Computed values

gas-phase ligand exchange Ir(acac)(CO)2 + AlH3 → IrH(CO)2 + AlH2(acac), acac: acetylacetonate
functional: PW6B95-D3(BJ)//ωB97X-D3(BJ)
remark: not checked against measurements; part of the path wasn't followed, so the barrier may be higher
TS enthalpy at 298 K relative to separated reactants (singlet pathway, step 1 of 2): -58.7 kJ mol⁻¹

monoclinic (P21/c) ZrO2 with Ta on 6.25% of the cation sites and N on 3.12% of the anion sites, stress-free, one quasi-random Zr30Ta2O62N2 cell
functional: r2SCAN+rVV10
lattice parameter β of the monoclinic cell: 99.2 deg
crystal volume per cation-sublattice site: 34.91 Å^3

monoclinic hafnium oxide, hydrogen–aluminum defect pair (H_{i}–Al_{Hf}), charge +1, spin 1/2, about C1 symmetry, nucleus: O with 1 Al at 1.99 Å and 3 Hf at 2.21 to 2.61 Å, 2.47 Å from the atom with the most spin
functional: r2SCAN on HSE06 geometries
remark: a lower, rearranged state exists; in a test radical the isotropic part was over 25% off the all-electron value
a_iso(¹⁷O): -25.8 MHz
anisotropic ¹⁷O hyperfine coupling constant b (A∥ = a + 2b): -21.5 MHz

non-crystalline In–Ga–Zn oxide with [In]:[Ga]:[Zn] = 10:1:1, O atom (bonded to 2 In and 1 Ga; 3.03 Å from the defect) at interstitial H (charge -1; as H on metal; nearest metals In at 1.9 Å, In at 2.0 Å, Ga at 2.8 Å, Ga at 3.0 Å and In at 3.1 Å)
functional: DFT (r2SCAN)
remark: not checked against measurements; a learned potential made the glass; usually not the lowest form at this charge; without the cell's charged background, about 0.2 eV higher per unit of positive charge; with the core hole its sign may differ
initial-state O 1s core-level shift (CLS) from the mean O binding energy in the defect-free film: -0.14 eV
initial-state chemical shift of the O 1s XPS binding energy from the same atom's defect-free value: 0.00 eV

interstitial H near the SiO2/Si(111) interface, on the a-SiO2 side, 2.0 Å from interface 2, bonds: 1 O at charge +1, 1 H at charge -1
functional: hybrid DFT (HSE06)
remark: one site in one model; shallow levels aren't counted; the defect moves or rebonds away from this site
preferred charge state for a Fermi level at the Si valence-band edge: 1 e
most stable charge state for a Fermi level at the Si conduction-band edge: -1 e

ligand-exchange channel of the gas-phase Al(CH3)2Cl + SiH3N(CH3)2 reaction leading to Al(N(CH3)2)(CH3)Cl + SiH3CH3
functional: transition-state theory with Eckart tunneling on PW6B95-D3(BJ)//ωB97X-D3(BJ)
remark: not checked against measurements; overstated, as the saddle lies below the reactants
log₁₀[k∞(100 °C)/(cm³ molec⁻¹ s⁻¹)]: -17.6
log₁₀[k∞(200 °C)/(cm³ molec⁻¹ s⁻¹)]: -17.4
log₁₀[k∞(300 °C)/(cm³ molec⁻¹ s⁻¹)]: -17.2
log₁₀[k∞(400 °C)/(cm³ molec⁻¹ s⁻¹)]: -17.1

amorphous SiO2 surface carrying 4.1 × 10¹⁴ OH/cm², band of the O-H stretch of hydrogen-bonded OH bonded to Si (the higher in wavenumber of 2 such; 2 modes per cell) at the reacting site after the step O-SiHCl2* + H2O → O-SiHCl(OH)* + HCl (earlier: SiHCl3 binds at O-H and loses Cl as HCl), 1.5 nm² surface cell
functional: DFT (PBEsol)
remark: one small patch, and a learned potential made the glass; the product may have lower forms
mean bond length ⟨r⟩ of the stretching bonds: 1.002 Å

amorphous Al2O3 with 7.2 OH per nm², reaction [C2H3O2]* + MoOF4 → F* + [C2H3O2]MoOF3* at a full inhibitor layer of acetic acid (bound by AcOH + OH* → C2H3O2* + H2O; 5.4 per nm²), less one molecule per cell,, 1.11 nm² cell
functional: HSE06-D3(BJ)//r2SCAN+rVV10
remark: not checked against measurements; in the adsorbed product the ligand only bridges to the surface; one patch of a glass that a learned potential made; the reference layer relaxed to a lower form; the slab has a lower form
reaction energy to the adsorbed products, relative to the separated reactants: -0.79 eV